Computed values

| compound | space group | case | theory | remark | lowest resonance frequency of phonon scattering from scattering phase shifts, sharp and broad resonances alike [THz] |
|---|---|---|---|---|---|
| cubic BP | - | Al interstitial, charge +2, 1 unpaired electron | r2SCAN + T-matrix | not checked against measurements; leaves out scattering by the defect's spin or reorientation; the force constants are rough; sensitive to a small gap between the defect's levels | 9.1 |
| magnesium oxide MgO | Fm-3m, #225 | substitutional Ba on the Mg site, neutral | r2SCAN + T-matrix | not checked against measurements | 3.2 |
| 4H-SiC | - | C vacancy, 4H polytype, hexagonal (h) C site, charge +2 | PBEsol (partly with r2SCAN force constants) + T-matrix | not checked against measurements; the defect's scattering is probably a little low; a charged defect's resonance can depend on the cell's size; from a small supercell, whose images affect the defect strongly; a lower structure may have been missed; this charge state may not be the stable one | 5.4 |
| B4 ZnO | - | substitutional Cd on the Zn site, neutral | r2SCAN + T-matrix | not checked against measurements | 2.2 |
| tetragonal rutile SnO2 | - | substitutional Zn on the Sn site, charge -2 | HSE06 (partly with r2SCAN force constants) + T-matrix | not checked against measurements; the defect's scattering is probably a little low; a charged defect's resonance can depend on the cell's size; the change in the bonds probably reaches beyond the atoms calculated | 4.7 |
| cubic BAs | F-43m | interstitial Mg, charge +2 | PBEsol (partly with r2SCAN force constants) + T-matrix | not checked against measurements; from a small supercell, whose images affect the defect strongly | 7.6 |
| zinc-blende InAs | F-43m | vacancy on As's site, charge +1 | r2SCAN + T-matrix | not checked against measurements; the defect's scattering is probably a little low; a charged defect's resonance can depend on the cell's size; the host's gap nearly or wholly closes in this functional; a lower structure may have been missed; this charge state may not be the stable one | 1.1 |
| wurtzite AlN | P63mc, #186 | substitutional Co on the Al site, charge +1, 5 unpaired electrons | PBEsol (partly with r2SCAN force constants) + T-matrix | not checked against measurements; the defect's scattering is probably a little low; a charged defect's resonance can depend on the cell's size; leaves out scattering by the defect's spin or reorientation | 6.1 |
| diamond-cubic Ge | Fd-3m, #227 | substitutional I dopant, charge +1 | HSE06 (partly with r2SCAN force constants) + T-matrix | not checked against measurements; rough, as its electronic state depends on the k-points; the force constants are rough | 1.5 |
| zinc-blende GeSi | F-43m | Cd on Si's site, ordered model, charge -2 | PBEsol (partly with r2SCAN force constants) + T-matrix | not checked against measurements; the real, disordered material conducts heat much less well | 1.6 |
| zinc-blende BN | - | Zn interstitial, charge +2 | PBEsol (partly with r2SCAN force constants) + T-matrix | not checked against measurements; the defect's scattering is probably a little low; a charged defect's resonance can depend on the cell's size; from a small supercell, whose images affect the defect strongly | 4.8 |
| α-Al2O3 | - | Cu interstitial, charge +2, 1 unpaired electron | HSE06 (partly with r2SCAN force constants) + T-matrix | not checked against measurements; the defect's scattering is probably a little low; a charged defect's resonance can depend on the cell's size; leaves out scattering by the defect's spin or reorientation | 4.9 |